First-principles data

[AM05] Al8CuRh2 [C2/m]: volume = 14.9 Å³ per atom